| Formula | Space group | Method | Volume [Å³/atom] |
|---|---|---|---|
| HfNi4 | I4/m | PBEsol | 12.2 |
| CaPdNiAl5 | Imm2 | PBEsol | 17.2 |
| Sr2Au3 | Cmcm | PET-OMAD-S (machine-learned potential) | 26.4 |
| In4AlP5 | I-4m2 | PET-OMAD-S (machine-learned potential) | 24.3 |
| Au5Zn2Al2 | C2/m | PBEsol | 16.4 |
| CsPdBr3 | C2/c | PET-OMAD-S (machine-learned potential) | 33.8 |
| RbF2 | I4/mmm | r2SCAN | 18.7 |
| VWTi2C4 | C2/m | MACE-MPA-0 (machine-learned potential) | 9.8 |
| BaYLiSe3 | P2_1/m | r2SCAN | 28.0 |
| SrAu2Zn2 | I4/mmm | r2SCAN | 21.3 |
| SrCdCr2O8 | I-4m2 | r2SCAN | 14.2 |
| TiIrGe | Pnma | r2SCAN | 15.2 |
| Ti3VN4 | Pm-3m | SCAN | 9.4 |
| Co2Pt3 | I4/mmm | MACE-MPA-0 (machine-learned potential) | 14.0 |
| TiAg4 | Immm | LDA | 15.8 |
| La2Pd6Al | P-3m1 | r2SCAN | 19.0 |
| Cu4ZnCdPb2Te8 | Amm2 | PET-OMat-S (machine-learned potential) | 31.0 |
| TaNb3Ni2Si4 | Cm | r2SCAN | 14.1 |
| Ba2Ir2SO3 | Pm | PBEsol | 18.6 |
| Cu2InSn | Pmmn | SevenNet-l3i5 (machine-learned potential) | 19.3 |
| WAu5Pd2 | Fmmm | MACE-MPA-0 (machine-learned potential) | 17.2 |
| RbK2Br3 | P-3m1 | r2SCAN | 37.8 |
| TaI3Br | C2/m | r²SCAN+rVV10 | 34.2 |
| Hf3Te | I-4 | r2SCAN | 22.0 |